Computed values

YGa3 (Pm-3m) was studied in GGA-PBE, where its ΔHf equals -0.53 eV/atom.
Nb1 Ta1 W2 (Cmm2) was studied in PET-OMat-S (machine-learned potential), where its ΔHf equals -0.04 eV/atom.
Within GGA-PBE, Eu1 Ga2 S2 Se2 (Pm) is found to have a ΔHf of -1.07 eV/atom.
Al6 Co2 Ni1 (P3̄m1) was studied in LDA, where its ΔHf equals -0.39 eV/atom.